First-principles data

ScBiTe3 in Cm / HSE06 hybrid DFT / theoretical band gap 0.91 eV
VReSi4 in C2/m / DFT (PBEsol) / lowest q = 0 optical phonon frequency ν_opt (minus sign if imaginary) 172.4 cm-1
Al5Ga3N8 in P3m1 / PBE+D3 / theoretical largest spacing between adjacent energy levels near the Fermi level 2.930 eV / theoretical energy of the lowest unoccupied state relative to the highest occupied state 2.930 eV
LuYO3 in P3m1, (11-20) surface, 3.6 Å film / DFT (PBEsol) / electron affinity 1.89 eV
ZrTiInN in P-6m2, neutral In-on-Ti antisite, 32-atom cell / DFT (PBE) / density of electronic states g(E) within roughly 0.4 eV on either side of the Fermi level 0.495 states/eV per atom
GdLaH6 in R-3m, neutral Vac_Gd, cell size N_atoms = 32 / DFT (PBE) / net spin magnetic moment per cell 20.58 Bohr magnetons / maximum local spin moment 6.767 Bohr magnetons
ZrGe2Si3O12 in P1 / r²SCAN+D3(BJ)-ATM / average electron effective mass 0.59 m_e
antiperovskite PbCa3O, Cd_Pb, substitution level 1/8 / BLYP / maximum local spin moment 0.000 Bohr magnetons
CsRb6Na5O12 in Pmm2 / MACE-MPA-0 (machine-learned potential) (remark: doubtful: the cell and its end members may not have kept one structure) / formation energy referenced to the Pmmn phases of CsRbO2 and RbNaO2 20.78 meV per atom
GaAlInScO6 in R3 / DFT (PBEsol) / formation energy per atom -2.56 eV per atom
alpha-Ga4GeO8 in C2/m, neutral O vacancy (next to 1 Ga and 2 Ge), 26-atom cell, from the pure elements / DFT (PBEsol) / defect formation enthalpy ΔH_f 4.28 eV
NiCoGeSi in P21 / WC / density of electronic states g(E) within roughly 0.2 eV on either side of the Fermi level 0.474 states/eV per atom